Within PBE, a nanosheet of WMoO6 (in-plane strain: +1.2%, biaxial) (remark: doubtful) is found to have a shortest distance from W to its first shell of neighbours of 1.689 Å.
CuGaW2O8 (space group P2, monoclinic) was studied in PBEsol, where its shortest distance from W to its first shell of neighbours equals 1.812 Å and its longest distance from W to its first shell of neighbours equals 2.043 Å.
Ti2W3Cu (space group C2, monoclinic) was studied in PBEsol, where its shortest distance from W to its first shell of neighbours equals 2.620 Å and its longest distance from W to its first shell of neighbours equals 2.933 Å.
WMoS2Se2 (space group Pm) was studied in PBE+D3(BJ), where its shortest distance from W to its first shell of neighbours equals 2.402 Å and its longest distance from W to its first shell of neighbours equals 2.530 Å.
SnWO5 (space group Pm, monoclinic) was studied in PBE, where its shortest distance from W to its first shell of neighbours equals 1.806 Å and its longest distance from W to its first shell of neighbours equals 2.075 Å.
W2Nb2Se7Te (space group Pm) (-3% biaxial strain in the (001) plane) was studied in r2SCAN+D3(BJ) (remark: doubtful: the cell's symmetry or starting geometry may have kept it from a lower structure), where its shortest distance from W to its first shell of neighbours equals 2.516 Å and its longest distance from W to its first shell of neighbours equals 2.713 Å.
WMoTe4 (space group Cm, monoclinic) was studied in rev-vdW-DF2, where its shortest distance from W to its first shell of neighbours equals 2.738 Å and its longest distance from W to its first shell of neighbours equals 2.744 Å.